{"compound": "trigonal Au3In3BiSb2", "space_group": "#156", "system": "(11-20) face, d_slab = 4.6 Å", "method": "HSE", "remark": "doubtful", "electronic DOS in a window of about ±0.2 eV centered on the Fermi energy [states/eV per atom]": 0.428}
{"compound": "orthorhombic TiRh2Sn", "space_group": "#71", "method": "HSE12", "calculated band gap [eV]": 0.00}
{"compound": "monoclinic Ir2I5Br", "space_group": "#8", "method": "rev-vdW-DF2", "enthalpy of mixing ΔH_mix from the C2/m end members IrI3 and IrBr3 [meV per atom]": 5.977}
{"compound": "hexagonal La2CrAl3", "space_group": "#194", "system": "(10-10) face, d_slab = 9.9 Å", "method": "HSE", "workfunction [eV]": 2.80}
{"compound": "tetragonal ZrRu2Si2", "space_group": "#139", "system": "(100) face, d_slab = 8.1 Å", "method": "HSE", "workfunction [eV]": 4.82}
{"compound": "trigonal AuNiBi2", "space_group": "#164", "system": "(10-10) face, d_slab = 7.5 Å", "method": "GGA-PBEsol", "workfunction [eV]": 4.31}
{"compound": "trigonal Pt2NiTe6", "space_group": "#162", "method": "SevenNet-0 (machine-learned potential)", "mean atomic volume [A^3/atom]": 25.9}
{"compound": "hexagonal SrNi3Si2", "space_group": "#194", "system": "point defect V_Sr^{×}, supercell of 36 atoms", "method": "r2SCAN+rVV10", "electronic DOS in a window of about ±0.4 eV centered on the Fermi energy [states/eV per atom]": 0.469}
{"compound": "rhombohedral Sr2Pt3Sn", "space_group": "#166", "system": "point defect Ba_Sr, 1 out of 8", "method": "r²SCAN", "energy of substitution [eV]": 0.39}
{"compound": "rhombohedral TaCoNiSi3", "space_group": "#160", "system": "point defect As_Si (next to 3 Co and 1 Ni), 1 out of 12", "method": "HISS+SOC", "electronic DOS in a window of about ±0.4 eV centered on the Fermi energy [states/eV per atom]": 0.250}
{"compound": "tetragonal YPd2Ge2", "space_group": "#139", "method": "HSE", "electronic DOS in a window of about ±0.2 eV centered on the Fermi energy [states/eV per atom]": 0.395}
{"compound": "B1 InN", "measured": "InN (wurtzite, P63mc): band gap = 0.7 eV (298 K, approximate)", "method": "HSE", "calculated largest eigenvalue gap in the neighborhood of the Fermi level [eV]": 0.978, "calculated HOMO-LUMO gap [eV]": 0.978}